LDA run on Sn₂CdZnCu₄S₈ in C2 (remark: doubtful: it includes the strain energy of another functional's geometry) finished: mixing energy relative to Cu₂ZnSnS₄ and Cu₂CdSnS₄ in the I4̄ structure = 4.120 meV/atom